## [NbOCl$_{2}$(OH)$_{3}$]²⁻ in aqueous solution, geometry: distorted octahedral, multiplicity: 1
B3LYP-D4/C-PCM with no outer waters results
minimum Nb–Cl bond length: 2.580 angstrom
longest Nb–Cl bond length: 2.869 angstrom
Nb–O(oxido) bond length: 1.744 angstrom
shortest niobium–hydroxide bond length: 1.987 angstrom
longest Nb–O(hydroxo) distance: 1.993 angstrom